First-principles data

thermal Rh ALD on a Rh(111) substrate with RhCp(CO)2 as the precursor, O2 as the first co-reactant and CH3OH as the second, doses: 10 Pa for 2 s then 100 Pa for 10 s then 100 Pa for 10 s, with 5 s purges / a mean-field microkinetic model on r²SCAN+rVV10//rev-vdW-DF2 (worse than guessing on published processes) (remark: this model missed its lab check; depends on steps whose barriers are unknown; the model has no sink for the precursor's carbon, so any that stays limits growth; no sign that the precursor is stable; the slab's lower magnetic state isn't used) / highest temperature of the ALD window, scanned from 50 to 400 °C 400 °C
Ru(acac)2(CO)2/purge/N2H4/purge cycle for thermal ALD of Ru on Ru(0001), doses: 10 Pa for 2 s then 100 Pa for 10 s, with 5 s purges, acac: acetylacetonate / a mean-field microkinetic model on r²SCAN+rVV10//rev-vdW-DF2 (worse than guessing on published processes) (remark: this model missed its lab check; the model has no sink for the precursor's carbon, so any that stays limits growth; no sign that the precursor is stable) / highest temperature of the ALD window, scanned from 50 to 400 °C 400 °C